We ran RPBE on r²SCAN geometries on Mn on Hf's site in HfC [Fm-3m] (remark: not checked against measurements) and found that its Mn impurity formation energy, referenced to bulk Mn and bulk Hf is 3.51 eV.

We ran PBEsol on r²SCAN geometries on Mg replacing Al in tetragonal TiAlN2 [I41/amd, tetragonal] (alloy with an ordered atomic arrangement) (remark: not checked against measurements) and found that its Mg impurity formation energy, referenced to bulk Mg and bulk Al is -0.03 eV.

When interstitial Ag in Ti2AlN [P63/mmc] is calculated with PBEsol on r²SCAN geometries (remark: not checked against measurements), the heat of solution of Ag from bulk silver is 2.39 eV.

We ran RPBE on r²SCAN geometries on Bi replacing vanadium in trigonal V2N [P-31m, trigonal] (rich limits from the elemental reference phases or the onset of spontaneous vacancy formation, neglecting secondary compound phases) (remark: not checked against measurements) and found that its defect formation energy of dissolved Bi, V-rich chemical potentials, bulk Bi reference is 6.36 eV and its defect formation energy of dissolved Bi, N-rich chemical potentials, bulk Bi reference is 5.09 eV.

When an extra Co atom in amorphous MgSiO3 (charge +1, Fermi level at mid-gap, mean over cells' lowest sites) is calculated with DD-PBE0 on r²SCAN geometries (remark: not checked against measurements; a learned potential made the glass; the glass settled further in some cells), the solution energy relative to a free Co atom is -2.77 eV.

We ran r2SCAN meta-GGA on Y replacing Si in cubic Mo3Si [Pm-3n, cubic] (rich limits from the elemental reference phases or the onset of spontaneous vacancy formation, neglecting secondary compound phases) (remark: not checked against measurements) and found that its defect formation energy of dissolved Y, Mo-rich chemical potentials, bulk Y reference is 3.22 eV and its defect formation energy of dissolved Y, Si-rich chemical potentials, bulk Y reference is 4.55 eV.

When an interstitial In atom in cubic CoSi2 [Fm-3m, cubic] is calculated with RPBE on r²SCAN geometries (remark: not checked against measurements; it pushes an atom of Si off its site), the heat of solution of In from bulk indium is 3.24 eV.

We ran optB86b-vdW on r²SCAN geometries on Ir replacing C in trigonal W2C [P-31m, trigonal] (lowest-energy inequivalent site, rich limits bounded by the elemental phases or spontaneous vacancy formation, competing compounds not considered) (remark: not checked against measurements) and found that its defect formation energy of dissolved Ir, W-rich chemical potentials, bulk Ir reference is 4.35 eV and its defect formation energy of dissolved Ir, C-rich chemical potentials, bulk Ir reference is 4.51 eV.

When Cr on Hf's site in HfN [Fm-3m] (rich limits set by the pure elements or spontaneous vacancies, ignoring other compounds) is calculated with optB86b-vdW on r²SCAN geometries (remark: not checked against measurements), the defect formation energy of dissolved Cr, Hf-rich chemical potentials, bulk Cr reference is 2.81 eV and the defect formation energy of dissolved Cr, N-rich chemical potentials, bulk Cr reference is 1.16 eV.

When Br trapped at a vacancy of N in orthorhombic MoN [Pnma, orthorhombic] (Br coordinated by 6 Mo and 8 N, vacancy formation energy included, Br referenced to Br2 gas and removed N to elemental N) is calculated with r2SCAN meta-GGA (remark: not checked against measurements; the defect's cell may have distorted, which slightly raises its energy), the solution energy without ZPE correction is 6.00 eV and the E_sol (with ZPE) is 6.05 eV.

When P trapped at a vacancy in hexagonal Ti [P63/mmc, hexagonal] (P neighboring 12 Ti, incl. vacancy formation, μ_P from PH3 with H2 as product) is calculated with r2SCAN meta-GGA (remark: not checked against measurements), the solution energy without ZPE correction is -1.79 eV and the E_sol (with ZPE) is -1.99 eV.

We ran HSE06 on r²SCAN geometries on an added Ir atom in a-SiCN:H (H content 21 at.%) (+2 charge state, Fermi level at the middle of the gap, averaged over supercells using the most stable site in each) (remark: not checked against measurements; the glass is a bond-switching model; the guest binds to a flaw of the glass in some cells; the glass settled further in some cells; an electronic state is unsure) and found that its solution energy relative to a free Ir atom is -5.11 eV.

We ran PBEsol on rescaled r²SCAN geometries on Ar trapped at a vacancy of Ru in RuSi [Pm-3m] (Ar next to 8 Si and 6 Ru, including the vacancy's formation, Ar taken from Ar gas, removed Ru referred to the pure element) (remark: not checked against measurements) and found that its solution energy without ZPE correction is 9.85 eV and its solution energy with zero-point vibrational energy (ZPVE) evaluated at the r2SCAN level is 9.89 eV.

When interstitial Pt in amorphous Ta4N5 (largest interstitial voids as initial sites, relaxed, arithmetic mean over sites) is calculated with r2SCAN meta-GGA (remark: not checked against measurements; a learned potential made the glass; an estimate, as the glass settled further at some sites), the heat of solution relative to bulk Pt is 0.25 eV.

We ran r2SCAN meta-GGA on Zn replacing N in hexagonal NbN [P-6m2, hexagonal] (rich limits from the elemental reference phases or the onset of spontaneous vacancy formation, neglecting secondary compound phases) (remark: not checked against measurements) and found that its defect formation energy of dissolved Zn, Nb-rich chemical potentials, bulk Zn reference is 6.15 eV and its defect formation energy of dissolved Zn, N-rich chemical potentials, bulk Zn reference is 8.81 eV.

When interstitial He in NiAl [Pm-3m] (most stable site, He taken from He gas) is calculated with r²SCAN+rVV10 on rescaled r²SCAN geometries (remark: not checked against measurements), the solution energy without ZPE correction is 5.01 eV and the solution energy with zero-point vibrational energy (ZPVE) evaluated at the r2SCAN level is 5.11 eV.

When one triplet O2 molecule in amorphous Al2O3 (at one cell's lowest site, centred 2.36 Å from the nearest atom of the undisturbed glass, closest contact O to Al 2.37 Å) is calculated with r²SCAN on r²SCAN+rVV10 geometries (remark: not checked against measurements; a learned potential made the glass; the search can miss sites where the gas takes an electron or reacts), the dissolution energy (referenced to the free gas, negative if favorable) is 0.74 eV.

When Ta on Zr's site in ZrC [Fm-3m] is calculated with optB86b-vdW on r²SCAN geometries (remark: not checked against measurements), the Ta impurity formation energy, referenced to bulk Ta and bulk Zr is 0.22 eV.

When an extra Ir atom in OSG (SiCOH) with a methyl group on every Si (+1 charge state, Fermi level at the middle of the gap, averaged over supercells using the most stable site in each) is calculated with HSE06 on r²SCAN geometries (remark: not checked against measurements; the glass is a bond-switching model), the solution energy relative to a free Ir atom is -2.15 eV.

We ran RPBE on r²SCAN geometries on interstitial Li in amorphous ZrB2 (largest interstitial voids as initial sites, relaxed, arithmetic mean over sites) (remark: not checked against measurements; a learned potential made the glass) and found that its heat of solution relative to bulk Li is 0.33 eV.

When an interstitial Br atom in cubic WN [Pm-3m, cubic] (most stable site, Br takes a site of N and pushes that atom out, Br next to 3 W and 7 N, host N/W displaced off the lattice sites, Br taken from HBr with release of H2) is calculated with RPBE on rescaled r²SCAN geometries (remark: not checked against measurements; the lowest interstitial has a host atom off its site, which may take a high barrier to reach; in the undisturbed crystal it would dissolve less, bind to vacancies much more strongly and perhaps move faster; the small cell strains the interstitial, raising its energy), the solution energy without ZPE correction is 6.05 eV and the solution energy with zero-point vibrational energy (ZPVE) evaluated at the r2SCAN level is 6.07 eV.

We ran DD-PBE0 on r²SCAN geometries on interstitial Ca in amorphous Zn2SiO4 (+2 charge state, Fermi level at the middle of the gap, averaged over supercells using the most stable site in each) (remark: not checked against measurements; a learned potential made the glass) and found that its solution energy relative to a free Ca atom is -7.73 eV.

When Ni on Ti's site in TiSi2 [Cmcm] (rich limits set by the pure elements or spontaneous vacancies, ignoring other compounds) is calculated with PBEsol on r²SCAN geometries (remark: not checked against measurements), the defect formation energy of dissolved Ni, Ti-rich chemical potentials, bulk Ni reference is 2.48 eV and the defect formation energy of dissolved Ni, Si-rich chemical potentials, bulk Ni reference is 0.46 eV.

We ran PBEsol on r²SCAN geometries on one excess Sc atom in methyl-terminated silicate glass (SiCOH) having 2 methyl groups per 3 Si atoms (+2 charge state, Fermi level at the middle of the gap, averaged over supercells using the most stable site in each) (remark: not checked against measurements; the glass is a bond-switching model) and found that its heat of solution relative to bulk Sc is 1.13 eV and its solution energy relative to a free Sc atom is -3.41 eV.